Simulation summary

| compound | space group | case | theory | remark | result | measured |
|---|---|---|---|---|---|---|
| Sc4FeGa3 | P4/mmm | (110) surface, 6.8 Å film | r²SCAN | - | mean nearest-neighbour (NN) spacing 2.796 Å; film thickness t from the outermost nuclear positions 4.895 Å; minimum interatomic distance 2.554 Å | - |
| monoclinic In$_2$Al$_5$As$_6$Sb | Cm, No. 8 | Sn-on-Al substitution (site 1 of 5), substitution level 1/10 | GGA-PBEsol | - | calculated largest energy gap near the Fermi level 0.474 eV; calculated HOMO-LUMO gap 0.000 eV | - |
| tetragonal SrRhCoSi$_2$(100) | I$\bar{4}$m2, No. 119 | slab thickness = 4.0 Å | PET-OMat-S (machine-learned potential) | - | E$_{surf}$ 1.38 J/m2 | - |
| A15 Mo3Al | Pm-3n | Ag substituting for Mo, 1 in 24 | r2SCAN+SOC | - | density of states within about 0.4 eV of the Fermi energy 0.516 states/eV per atom | - |
| orthorhombic Ni$_2$Pd$_4$Ge$_3$ | Amm2, No. 38 | - | r²SCAN | - | average distance d$_{avg}$ from Ni to the 4 nearest atoms 2.615 Å | - |
| monoclinic Zn$_6$SeTe$_5$ | Pm, No. 6 | neutral Te vacancy (site 4 of 5), 24-atom simulation cell | r²SCAN | - | average nearest-neighbor outward relaxation at the defect site -0.301 Å; largest displacement of a host atom 1.977 Å | - |
| α-tungsten trioxide | P4/nmm, No. 129 | Hf-on-W substitution, 12.5% Hf-doped | HSE | doubtful: the cells may be in different spin or electronic states, so their differences needn't come from the stated change | calculated largest energy gap near the Fermi level 2.216 eV | undoped WO3 (P21/c): band gap = 2.75 eV |
| tetragonal Ta$_4$NbC$_4$(001) | I4/m, No. 87 | slab thickness = 4.4 Å | r2SCAN+SOC | - | calculated band gap 0.00 eV | - |
| monoclinic AgAu$_3$Sn | C2/c, No. 15 | neutral Au-on-Sn antisite defect, 30-atom cell, chemical potentials of the pure elements | r²SCAN | doubtful: this method may have relaxed the cell to another structure than the given one | E$_{form}$ 0.09 eV | - |
| tetragonal TiNbRu$_6$ | P4/mmm, No. 123 | neutral Ti-on-Ru antisite defect (next to 8 Ru and 4 Ti), 32-atom simulation cell | rev-vdW-DF2 | - | density of states within about 0.4 eV of the Fermi energy 1.123 states/eV per atom | - |
| cubic Ti$_4$Fe$_4$CoIr$_3$In$_4$ | P$\bar{4}$3m, No. 215 | - | GGA-PBEsol | - | average volume per atom 14.2 Å^3/atom | - |
| Pd2AgSe4 | I41/amd | In substituting for Ag, 1 in 4 | LDA | - | density of states within about 0.4 eV of the Fermi energy 0.510 states/eV per atom | - |
| rhombohedral CoPd$_3$(11$\bar{2}$0) | R$\bar{3}$m, No. 166 | slab thickness = 8.1 Å | SevenNet-0 (machine-learned potential) | - | E$_{surf}$ 1.53 J/m2 | - |
| ZrRhAg2 | I4/mmm | - | HSEsol | - | density of states within about 0.2 eV of the Fermi energy 0.207 states/eV per atom; mean Fermi velocity ⟨v$_F$⟩ 7.904 10⁵ m/s | - |
| monoclinic InSbS | C2/m, No. 12 | nanosheet, number of layers: 2 | r2SCAN+D4 | - | VBM depth below vacuum 5.44 eV | - |
| hexagonal NbAu$_2$ | P6/mmm, No. 191 | Mn-on-Nb substitution, substitution level 1/9 | r2SCAN+rVV10 | doubtful | substitution energy E$_{sub}$ 0.40 eV | - |
| rhombohedral Mg$_3$Ag$_2$Al$_7$ | R$\bar{3}$m, No. 166 | Sn-on-Al substitution (7-fold site), substitution level 1/28 | r2SCAN+SOC | doubtful | density of states within about 0.4 eV of the Fermi energy 0.313 states/eV per atom | - |
| rhombohedral CaBi$_2$RuO$_6$ | R3, No. 146 | Pb-on-Bi substitution (site 1 of 2), substitution level 1/6 | AM05 | - | density of states within about 0.4 eV of the Fermi energy 0.542 states/eV per atom; near-E$_F$ spin polarization -14.18 %; M$_{tot}$ per cell 2.155 μ_B; maximum site-projected spin moment 1.399 μ_B | - |
| Mg4Ag3Sn | R-3m | - | GGA-PBEsol | - | lowest optical-branch frequency at the BZ center (negative for an imaginary mode) 55.89 cm^-1 | - |
| tetragonal FeCu$_4$Pd$_4$ | I4/mmm, No. 139 | - | SevenNet-0 (machine-learned potential) | - | E$_f$ -0.04 eV/atom | - |
| L12 MnNi$_3$ | - | Mo-on-Mn substitution, substitution level 1/8 | r2SCAN+rVV10 | doubtful: it includes the strain energy of another functional's geometry | substitution energy E$_{sub}$ 0.86 eV | - |
| rhombohedral Sc$_2$In$_2$Al$_3$N$_7$ | R$\bar{3}$m, No. 166 | - | GGA-PBEsol | - | E$_f$ -1.03 eV/atom | - |
| trigonal RbPtO$_6$I(11$\bar{2}$0) | P312, No. 149 | slab thickness = 10.4 Å | TM | - | EA 4.94 eV | - |
| HfTa$_2$Nb$_2$ | - | thin (0001)-oriented layer, approximately 10 Å thick, indexed in the ordered unit cell, with Mo on the outermost Ta sites | GGA-PBEsol | - | calculated band gap 0.00 eV | - |
| Hg2Zn2STe3 | Cm | - | r2SCAN+D4 | doubtful: the gap is so narrow that the bands may be inverted | reciprocal of the direction-averaged inverse hole effective mass 0.111 m0 | - |
| ScAlN2 | Pm | neutral N vacancy (site 5 of 8), 32-atom cell, from the pure elements | HSE | doubtful: it includes the strain energy of another functional's geometry | E$_{form}$ 5.62 eV | - |
| monoclinic InRhBr$_6$ | C2, No. 5 | nanosheet, 1L | sX-LDA | - | VBM depth below vacuum 7.85 eV | - |
| K2NiF4-type dicalcium silicate | - | Ni-on-Ca substitution, 25% Ni-doped | r2SCAN+rVV10 | - | M$_{tot}$ per cell 2 μ_B; maximum site-projected spin moment 1.601 μ_B | - |
| SrTa3O6 | R3m | - | r²SCAN | - | density of states within about 0.4 eV of the Fermi energy 0.388 states/eV per atom | - |
| HfFeNiSi2 | I-4m2 | - | r²SCAN | - | density of states within about 0.2 eV of the Fermi energy 0.477 states/eV per atom; modulus of rigidity (Hill average) 114.5 GPa; modulus of elasticity (Hill average) 288.5 GPa; C$_{11}$ 322.9 GPa; C$_{12}$ 139.8 GPa; C$_{13}$ 130.0 GPa | - |
| rhombohedral Y$_3$ScO$_6$ | R$\bar{3}$, No. 148 | Sr-on-Sc substitution (site 2 of 2), substitution level 1/4 | r²SCAN | - | a 9.600 Å; c 10.93 Å; ⟨d⟩ from the doped site to its 6 NNs 2.436 Å; lattice volume change on a per-atom basis 2.788 % | - |
| cubic Zn$_4$STe$_3$ | P$\bar{4}$3m, No. 215 | - | PET-OMat-S (machine-learned potential) | - | average volume per atom 27.1 Å^3/atom | - |